Calculated properties

Within r2SCAN+rVV10, a slab model of the orthorhombic Pca21 HfO₂ (111) surface (free-standing, 2 cation layers) (c-axis polarization, 45 Å² cell, 4 H₂O added to each surface, 1 H⁺ relocated from the positively poled to the negatively poled surface) (remark: not checked against measurements) is found to have an effective coordination number in cation layer 1 (counted from the polarization's positive face) of 6.8 and an effective coordination number in cation layer 2 (counted from the polarization's positive face) of 6.6. Within r2SCAN+rVV10, a freestanding (100)-oriented monoclinic ZrO₂ (P21/c) thin film with a thickness of 6 cation layers (1×2 surface cell, no adsorbates) (remark: not checked against measurements) is found to have an effective coordination number in cation layer 1 (counted from the surface, mean of both faces) of 5.2, an effective coordination number in cation layer 2 (counted from the surface, mean of both faces) of 6.7 and an effective coordination number in cation layer 3 (counted from the surface, mean of both faces) of 6.7.